Computed values

gas-phase ligand-exchange reaction Ga(CH₃)₃ + TiCl₄ → Ga(CH₃)₂Cl + Ti(CH₃)Cl₃
functional: transition-state theory with Eckart tunneling on r2SCAN-D4//ωB97X-D3(BJ)
remark: not checked against measurements; a lower saddle may exist
log10 k_HPL at 100 °C (k in cm³/molecule/s): -17.4
log10 k_HPL at 200 °C (k in cm³/molecule/s): -16.9
log10 k_HPL at 300 °C (k in cm³/molecule/s): -16.6
log10 k_HPL at 400 °C (k in cm³/molecule/s): -16.3

tungsten (W) [Im3̄m], La_W at the unstable stacking fault along the 1/2[11̄1] slip path on (110)
functional: RPBE on r2SCAN geometries
remark: not checked against measurements
segregation energy at the site closest to the fault plane (negative = bound): -1.501 eV

a 4-atom Pd cluster on bare monoclinic HfO2(-111), lowest form found, unreacted with the surface
functional: DFT-PBEsol
remark: the same calculation in r2SCAN+rVV10 missed its lab check
cluster binding energy per atom vs. separated adatoms on the surface (positive = bound): 0.65 eV
detachment energy of one atom to an isolated adatom: 1.45 eV
E_form per atom (vs. bulk metal): 1.49 eV
per-atom atomization energy of the supported cluster, to free atoms and the bare surface: 2.96 eV
dissociation energy into adsorbed 2-atom and 2-atom clusters: 2.06 eV

gas-phase reaction SiFCl3 → SiFCl2 + Cl
functional: CCSD(T)//PBE0-D3(BJ)
bond dissociation energy at 298 K (as an enthalpy): 465.7 kJ/mol

bare Cu(111), surface Cu atom (bonded to 9 Cu, and to Cl of the adsorbate; 0.1 Å above the adsorbate-free surface's top heavy atom) beside intact adsorbed AsCl3, coverage 1.14 per nm²
functional: r2SCAN ΔSCF on r2SCAN+rVV10 geometries
remark: its lab check passed, but had no case like this; at best metastable, as a reacted form is lower
binding energy E_b of the copper 2p3/2 level with respect to the Fermi energy after calibration to one experimental line: 932.61 eV
Cu 2p3/2 CLS relative to the substrate component: -0.19 eV
Cu 2p3/2 XPS shift due to initial-state effects, measured from the substrate's own peak: -0.26 eV
final-state contribution to the Cu 2p3/2 core-level shift relative to the substrate peak: 0.07 eV

WSi2, step along [1-11] on the (110) surface, C11b structure, unreconstructed, one layer high, from the vicinal (3 2 -1) surface with terraces 9.8 Å wide, third lowest-energy edge termination in PBEsol at midway chemical potentials, whose least coordinated atom is W with 5 neighbours, with 1 fewer Si atom per period than the crystal and its terraces would have
functional: RPBE on rescaled PBEsol geometries
remark: the same calculation in r2SCAN+rVV10 missed its lab check
step energy per repeat unit at the midpoint of the pure-element chemical potential limits: 1634 meV
E_step per unit length (μ midway between the pure-element limits): 358.0 meV/Å
E_step per period (W-rich, μ_W = μ of pure W): 1403 meV
E_step per period (Si-rich, μ_Si = μ of pure Si): 1865 meV

SiO₂ (amorphous, low density), one CO2 molecule, at the bottleneck of one simulation cell, centered 3.01 Å from the nearest atom of the unperturbed glass, shortest guest–host contact C···O 3.00 Å
functional: rev-vdW-DF2 on r2SCAN+rVV10 geometries
remark: not checked against measurements; the glass is a bond-switching model; what the saddle joins is unconfirmed; a lower path may be missing; the top is approximate, as no saddle converged
permeation barrier (highest point on the lowest-barrier path through the glass, relative to the free gas): -0.24 eV
E_TS − E_min for diffusion (TS: highest point of the easiest path through the glass, min: lowest-energy site): 0.17 eV

gas-phase reaction Ni(acac)2 → Ni(CH3C(O)CHCO)(acac) + CH3, acac: acetylacetonate
functional: a collision-limit estimate on CCSD(T)//PBE0-D3(BJ) with Lindemann falloff
remark: not checked against measurements; a ground state's spin is unsure
log₁₀ k_ub (s⁻¹), upper bound at T = 300 °C and p(N₂) = 100 Pa: -8.0

aluminum nitride (AlN) [P6₃mc], 30° Shockley partial dislocation on the basal plane, Burgers vector 1/3⟨1-100⟩, line along ⟨11-20⟩, glide plane (0001), core structure: Al core: glide set, with its core atoms paired along the line; N core: glide set, unreconstructed, dipole array with cores 14 Å apart
functional: DFT-r2SCAN
remark: not checked against measurements; the cell has little or no gap, so it may not be converged
shortest Al–N bond at the N dislocation core: 1.81 Å
d_max(Al–N) at the N core: 1.96 Å

wurtzite cadmium sulfide, Sb substituting for Cd
functional: G0W0@r2SCAN + r2SCAN+rVV10 relaxation energies
remark: a charge may not be stable; an unsure finite-size correction; not converged with the cell's size; not checked against measurements
triple donor level (+2/+3) above E_v: 0.30 eV

atomic F adsorbed on bare Rh(111), coverage 1.01 per nm²
functional: rev-vdW-DF2
shortest bond length between an F atom of the adsorbate and an Rh atom of the surface: 2.23 Å

am-InGaZnO₄, O atom (bonded to 2 In and 1 Ga; 3.24 Å from the defect) at interstitial H (charge -1; as a hydroxyl; nearest metals Zn at 2.2 Å, Ga at 2.4 Å, Ga at 2.6 Å, In at 2.7 Å and Ga at 3.1 Å)
functional: DFT-r2SCAN
remark: not checked against measurements; a learned potential made the glass; the structure isn't a minimum in HSE06; metals trap two of the electrons, and in HSE06 such forms are almost never as stable as charge +1; includes a lasting rearrangement of the glass; without the cell's charged background, about 0.2 eV higher per unit of positive charge; with the core hole its sign may differ
initial-state O 1s binding energy relative to the average for oxygen in the defect-free film: -0.32 eV
initial-state contribution to the O 1s binding energy shift, referenced to the same atom with no defect present: -0.17 eV

reaction in which H₂O₂ oxidises the Ge–Ge bond of the germanium model fragment GeH₂(OH)-GeH₃ in an aqueous medium, 1 M etchant, +3 explicit H2O, multi-step oxidation
functional: LC-ωPBE-D3(BJ)/SMD//B3LYP-D4
remark: this method missed its lab check; the change with temperature is unreliable; ωB97M-V's barriers for Ge and SiGe are far above those from measured etch rates
log10 of the Eyring rate constant per bond (s⁻¹) at 80 °C and 1 M etchant: -13.9

intermediate of the gas-phase ligand exchange Rh(hfac)(CO)2 + AlH3 → RhH(CO)2 + AlH2(hfac), singlet, with both the old and the new bonds; hfac: hexafluoroacetylacetonate
functional: ωB97X-D3(BJ)
d(Rh–O) for the bond broken by the reaction: 2.08 Å
Mayer bond index of the Rh-O bond that the reaction cleaves: 0.28
d(Al–H) for the bond broken by the reaction: 1.89 Å
Mayer bond index of the Al-H bond that the reaction cleaves: 0.29
separation of the rhodium and hydrogen atoms between which the reaction forms a bond: 1.63 Å
Rh-H MBO (bond formed on reaction): 0.63

gaseous SiHF, name: fluorosilylene
functional: binary-encounter-Bethe (BEB) theory on Hartree-Fock orbitals with an ωB97M-V threshold
remark: not checked against measurements
total EI cross section (70 eV): 4.53 Å²
total EI cross section (100 eV): 4.39 Å²
total EI cross section (200 eV): 3.51 Å²
total EI cross section (500 eV): 2.10 Å²
total EI cross section (1000 eV): 1.28 Å²

normal In-O bond near the interface of a-Al₂O₃ on a-In₃GaZn₂O₈, 3.3 Å into the amorphous In3GaZn2O8 from interface 2, total charge 0, reaction: among the atoms of In-O + HF, a step that breaks Zn-O and O-H and forms Zn-O, Zn-O and O-H
functional: HISS
remark: one path at one site in one model; a more direct path may be much lower; not checked against measurements
energy of the transition state with respect to the neutral site plus free HF: 0.37 eV